crystal	system	theory	remark	result
aqueous In–N oxidation reaction between Br2 and the In(OH)2(H2O)–NH2 molecular cluster model of InN	extra explicit H2O: 3, etchant: 1 mol/L, reaction type: multistep oxidation	ωB97M-V/C-PCM//B3LYP-D4	this method missed its lab check; includes the metal's uptake of water; the metal may hold too few waters	Gibbs energy of the first intermediate relative to the separated reactants (with the bond whole and no new group other than water on the metal, 25 °C) -14.4 kJ/mol; Gibbs energy of the second intermediate relative to the separated reactants (with the bond whole and no new group other than water on the metal after the oxidant has split, 25 °C) -48.3 kJ/mol; free energy of the In–Br bond-forming transition state TS3 relative to the isolated reactants at 25 °C -22.0 kJ/mol; Gibbs energy of the third intermediate relative to the separated reactants (with the bond whole and a new group other than water on the metal after the oxidant has split, 25 °C) -55.7 kJ/mol; G_rel of the 4th TS (In–N bond-breaking step, 25 °C, separated reactants as reference) -21.2 kJ/mol; product-complex free energy at 25 °C, referenced to the free reactants -86.3 kJ/mol
aqueous cleavage of the Si-O bond of SiF3-OSi(CH3)3 (a cluster model of a silylated oxide or low-k film) by F⁻	associative attack at 1 molar etchant, with 3 more water molecules included explicitly	r2SCAN-D4/SMD//B3LYP-D4	this method missed its lab check	G(first intermediate, adduct) − G(separated reactants) at 25 °C -14.8 kJ/mol; Gibbs free energy of TS2 (Si–O bond formation) relative to the separated reactants at 25 °C 0.8 kJ/mol; ΔG(IM2) relative to isolated reactants (adduct, T = 25 °C) -7.1 kJ/mol; ΔG(separated reactants → TS3) at 25 °C with 3 H transfers in TS3 18.1 kJ/mol; Gibbs free energy change for forming the third intermediate (adduct) from the isolated reactants at 25 °C 1.6 kJ/mol; G_rel of the 4th TS (Si–O bond-breaking step, 25 °C, separated reactants as reference) 9.4 kJ/mol
oxidation of the Si-Si linkage in SiH2(OH)-Si(SiH3)3 (a molecular model of silicon) in aqueous media with H2O2 as the oxidant	extra explicit H2O: 3, etchant: 1 mol/L, reaction type: multistep oxidation	ωB97M-V/C-PCM//B3LYP-D4	this method missed its lab check; a structure keeps a stray imaginary mode	G(first intermediate, adduct) − G(separated reactants) at 25 °C 78.1 kJ/mol
the aqueous cleavage of the Si-Sn bond of SiF3-SnH3 (a cluster model of SiGeSn) by F⁻	3 further explicit waters, etchant at 1 mol/L, associative path	ωB97M-V/SMD//B3LYP-D4	this method missed its lab check	G(first intermediate, adduct) − G(separated reactants) at 25 °C -21.6 kJ/mol; Gibbs free energy of TS2 (Si–O bond formation) relative to the separated reactants at 25 °C -7.0 kJ/mol; ΔG(IM2) relative to isolated reactants (adduct, T = 25 °C) -19.8 kJ/mol; free energy of the third transition state (Si-Sn bond breaking) with respect to the isolated reactants at 25 °C -8.1 kJ/mol; G(Int3) − G(separated reactants) at 25 °C (Int3: bond cleaved, new group on the centre) -21.2 kJ/mol; G(TS4) − G(separated reactants) at 25 °C (TS4 involving 2 H transfers) -13.8 kJ/mol
acid hydrolysis of the Si–N bond in the silicon nitride cluster model Si(NH2)2(OH)-NH2 by H3O⁺ in aqueous solution	associative attack at 1 molar etchant, with 3 more water molecules included explicitly	ωB97M-V/C-PCM//B3LYP-D4	this method missed its lab check; a structure keeps a stray imaginary mode	G(first intermediate, adduct) − G(separated reactants) at 25 °C -28.0 kJ/mol
cleavage of the Si–O bond by aqueous F⁻ in the SiF3-OSiF3 cluster model of SiO2	associative attack at 1 molar etchant, with 3 more water molecules included explicitly	PBE0-D3(BJ)/SMD//B3LYP-D4	this method missed its lab check	G(first intermediate, adduct) − G(separated reactants) at 25 °C -42.1 kJ/mol; Gibbs free energy of TS2 (Si–O bond formation) relative to the separated reactants at 25 °C -27.9 kJ/mol; ΔG(IM2) relative to isolated reactants (adduct, T = 25 °C) -51.0 kJ/mol; Gibbs free energy of the third transition state (Si–O cleavage with 3 H transfers) relative to the separated reactants at 25 °C -13.9 kJ/mol; product-complex free energy at 25 °C, referenced to the free reactants -44.4 kJ/mol
the aqueous cleavage of the Ge-O bond of GeF3-OSiH3 (a cluster model of SiGe's oxide) by H3PO4	3 further explicit waters, etchant at 1 mol/L, associative path	PBE0-D3(BJ)/SMD//B3LYP-D4	this method missed its lab check	G(first intermediate, adduct) − G(separated reactants) at 25 °C -25.7 kJ/mol; Gibbs free energy of TS2 (Ge–O bond formation) relative to the separated reactants at 25 °C -13.4 kJ/mol; ΔG(IM2) relative to isolated reactants (adduct, T = 25 °C) -44.6 kJ/mol; Gibbs free energy change for forming the third intermediate (adduct) from the isolated reactants at 25 °C -38.0 kJ/mol; TS4 Gibbs energy ΔG referenced to the separate reactants at 25 °C (transfer of hydrogen) -26.9 kJ/mol; Gibbs free energy of the fourth intermediate (adduct) relative to the separated reactants at 25 °C -29.4 kJ/mol